Computed values

DFT (PBEsol) run on Sn3Te (P4/mmm, #123) finished: atomic volume = 29.0 Å3/atom
SevenNet-l3i5 (machine-learned potential) run on Ga2GeO (I-42d, #122) (remark: doubtful: it relaxed to a cell whose proportions differ from the given one's by over 8%) finished: formation energy = -0.52 eV atom⁻¹
HSE06 hybrid DFT run on Nb2RhCu3Al2 (P3m1, #156) finished: electronic DOS in a window of about ±0.2 eV centered on the Fermi energy = 0.387 states/eV per atom
DFT (PBEsol) run on Ca4HgSn2 (R-3m) finished: formation energy = -0.68 eV atom⁻¹
r2SCAN meta-GGA run on ScInS2 (P63/mmc, #194), -1% (10-10) biaxial strain finished: direction-averaged hole mass mh (harmonic mean) = 0.288 m_0, energy difference ΔE with respect to the unstrained lattice = 1.633 meV atom⁻¹, half-trace of the in-plane stress tensor (compression negative) = -1.178 GPa
DFT (PBEsol) run on Mn2FePtPd2 (P4mm, #99), uniaxially strained by +3% along [110], zero transverse strain (remark: not the ground state) finished: electronic DOS in a window of about ±0.2 eV centered on the Fermi energy = 0.606 states/eV per atom, spin polarization near EF = -50.64 %, maximum local spin moment = 3.847 Bohr magnetons, energy difference ΔE with respect to the unstrained lattice = 8.777 meV atom⁻¹, uniaxial stress (+ tensile, − compressive) = 6.684 GPa
DFT (PBEsol) run on Fe8Au (Immm, #71), AFM, alternating (001) planes (remark: doubtful: the cells may differ in a second way, such as a distortion that only some of them made, so their differences needn't come from the stated change) finished: atomic volume = 11.0 Å3/atom
evGW0@PBEsol run on Rb2MgIBr3 (Immm, #71), at 6 GPa finished: calculated bandgap energy = 6.00 eV
MEAM (force field) run on Cr3Si-type Mo3Pt, +2% (001) biaxial strain finished: energy difference ΔE with respect to the unstrained lattice = 23.10 meV atom⁻¹, half-trace of the in-plane stress tensor (compression negative) = 11.51 GPa
DFT-LDA run on Ta3Pb (I-42m, #121) finished: electronic DOS in a window of about ±0.4 eV centered on the Fermi energy = 0.607 states/eV per atom
DFT (PBEsol) run on CoCu7 (P-6m2, #187), at the lattice parameters of Cu7Ag finished: electronic DOS in a window of about ±0.2 eV centered on the Fermi energy = 0.743 states/eV per atom, spin polarization near EF = -54.22 %, maximum local spin moment = 1.213 Bohr magnetons
HSE06 hybrid DFT run on Mg2Cd3S3Te2 (R3m, #160) finished: calculated smallest valence-to-conduction band gap at the same k-point = 1.032 eV